Simulation summary

BEEF-vdW run on Co₂Fe₂Ni₃ (space group Cm) finished: net magnetization = 1.48 μ_B/atom
DFT (PBEsol) run on TbPtC2 (space group Amm2), +2% uniaxial strain along [100], other dimensions held finished: net magnetization = 1.44 μ_B/atom
DFT-LDA run on VNi₇ (space group Fm3̄m), (001)-plane biaxial strain: +1% finished: net magnetization = 0.10 μ_B/atom
MS1 run on Ca₂VO₃ (space group Immm) finished: net magnetization = 0.00 μ_B/atom